Formula & Space group & System & Method & Mean initial-state estimate of the Ni 2p3/2 binding energy [eV] & Range of the initial-state estimates of Ni 2p3/2 over the sites [eV] \\
\hline
dinickel germanide (Ni$_2$Ge) & P6$_3$/mmc & element: Ni & r²SCAN, initial state alone & 852.63 & 0.28 \\